DFT results

crystal & case & theory & remark & segregation energy from a substitutional site in bulk Cu (negative if bound) (most stable site) [eV] \\
\hline
Fe solute at the Σ5(210)[001] STGB in fcc Cu & one segregated atom for every 0.86 nm² of boundary & RPBE & the same calculation in r2SCAN missed its lab check & 0.02 \\